According to r2SCAN+rVV10, Cu3Sc4Te8 (Imm2) has a shortest Cu–Te bond length of 2.56 Å, a shortest Cu–Sc bond length of 2.82 Å and a shortest Sc–Te bond length of 2.87 Å. According to r2SCAN+rVV10, C16H18Cs2N4O12V2 (P-1) has a shortest Cs–O bond length of 2.98 Å.